{"formula": "Li4Sr3Si2N6", "sg": "C2/m", "xc": "r2SCAN meta-GGA", "nearest-neighbour bond length d(Si–N) [Å]": 1.73, "nearest-neighbour bond length d(Li–N) [Å]": 2.02, "nearest-neighbour bond length d(Sr–N) [Å]": 2.62}
{"formula": "Mg3MnO2(BO3)2", "sg": "C2/m", "xc": "r2SCAN+U", "nearest-neighbour bond length d(B–O) [Å]": 1.34, "nearest-neighbour bond length d(Mn–O) [Å]": 1.93, "nearest-neighbour bond length d(Mg–O) [Å]": 2.00}
{"formula": "gold(III) phosphate (AuPO4)", "sg": "C2/c", "xc": "r2SCAN meta-GGA", "nearest-neighbour bond length d(P–O) [Å]": 1.54, "nearest-neighbour bond length d(Au–O) [Å]": 1.98}
{"formula": "NbSbO4", "sg": "Pnna", "xc": "r2SCAN meta-GGA", "nearest-neighbour bond length d(Nb–O) [Å]": 1.85, "nearest-neighbour bond length d(Sb–O) [Å]": 2.02}
{"formula": "Ba3Y2O6", "sg": "I4/mmm", "xc": "r2SCAN meta-GGA", "nearest-neighbour bond length d(Y–O) [Å]": 2.12, "nearest-neighbour bond length d(Ba–O) [Å]": 2.52}
{"formula": "Ag2Zn3F8", "sg": "C2/m", "xc": "r2SCAN meta-GGA", "nearest-neighbour bond length d(Zn–F) [Å]": 2.00, "nearest-neighbour bond length d(Ag–F) [Å]": 2.35}
{"formula": "x-dicalcium silicate", "xc": "r2SCAN meta-GGA", "nearest-neighbour bond length d(Si–O) [Å]": 1.62, "nearest-neighbour bond length d(Ca–O) [Å]": 2.21}
{"formula": "Ca4P6N12S", "sg": "I-43m", "xc": "r2SCAN meta-GGA", "nearest-neighbour bond length d(P–N) [Å]": 1.62, "nearest-neighbour bond length d(Ca–N) [Å]": 2.36, "nearest-neighbour bond length d(Ca–S) [Å]": 2.70}